{"formula": "Ca2IN", "sg": "P63/mmc", "case": "substitutional La on the Ca site (LaCa), 1 out of 16", "xc": "DFT (r2SCAN)", "substitution energy [eV]": 0.4}
{"formula": "CoSO4", "sg": "Pnma", "case": "N substituting for O (3-fold site), 1 in 32", "xc": "hybrid DFT (HSE06)", "remark": "not the ground state; doubtful: it includes the strain energy of another functional's geometry", "substitution energy [eV]": 4.4}
{"formula": "Bi3Se4", "sg": "R-3m", "case": "substitutional S on the Se site (SSe) (6-fold site), 1 out of 16", "xc": "r2SCAN+SOC", "remark": "doubtful: it includes the strain energy of another functional's geometry", "substitution energy [eV]": 0.1}
{"formula": "As2Cd", "sg": "I4122", "case": "substitutional Na on the Cd site (NaCd), 1 out of 8", "xc": "MACE-MPA-0 (machine-learned potential)", "substitution energy [eV]": -0.6}
{"formula": "Cu2S4SnZn", "sg": "Pmn21", "case": "substitutional Hg on the Zn site (HgZn), 1 out of 4", "xc": "vdW-DF2", "remark": "doubtful: it includes the strain energy of another functional's geometry", "substitution energy [eV]": 1.9}
{"formula": "β-HgS", "sg": "F-43m", "case": "Ta substituting for Hg, 1 in 16", "xc": "DFT (r2SCAN)", "remark": "doubtful: two programs disagree under PBEsol", "substitution energy [eV]": -0.3}
{"formula": "In3N2Y9", "sg": "P-3m1", "case": "substitutional O on the N site (ON), 1 out of 4", "xc": "DFT (PBEsol)", "substitution energy [eV]": -2.1}
{"formula": "Hf6MnZr2", "sg": "P-62m", "case": "substitutional Ta on the Zr site (TaZr), 1 out of 6", "xc": "DFT (PBEsol)", "substitution energy [eV]": 0.3}
{"formula": "D019 Ir3Mo", "case": "substitutional Cu on the Mo site (CuMo), 1 out of 6", "xc": "r2SCAN+SOC", "substitution energy [eV]": 1.5}
{"formula": "Sr4GaSi3", "sg": "Pmm2", "case": "Ge substituting for Si (site 1 of 3), 1 in 12", "xc": "SG4", "remark": "doubtful: it includes the strain energy of another functional's geometry", "substitution energy [eV]": -0.3}
{"formula": "Hf3N5Ti2", "sg": "I4/mmm", "case": "substitutional Sn on the Hf site (SnHf) (site 2 of 2), 1 out of 15", "xc": "r2SCAN+rVV10", "remark": "doubtful: it includes the strain energy of another functional's geometry", "substitution energy [eV]": 6.6}
{"formula": "Pt5S4Se3Te3", "sg": "P1", "case": "substitutional Cl on the S site (ClS) (site 4 of 4), 1 out of 8", "xc": "DFT (r2SCAN)", "remark": "doubtful: it includes the strain energy of another functional's geometry", "substitution energy [eV]": -0.1}